{"formula": "junction between AlGaSb (43.75% Al) and GaSb on InAs(001)", "xc": "HSE06 + SOC", "conduction band offset ΔEc (positive if lower in Al0.4375Ga0.5625Sb) [eV]": -0.315, "valence band offset ΔEv (positive if lower in GaSb) [eV]": -0.189, "calculated energy gap of Al0.4375Ga0.5625Sb [eV]": 1.113, "calculated energy gap of GaSb [eV]": 0.610}
{"formula": "Cu3Au (111)/Si2N2O (010) (sinoite structure)", "xc": "r²SCAN+rVV10 with HSE06 band edges", "n-type Schottky barrier [eV]": 4.38}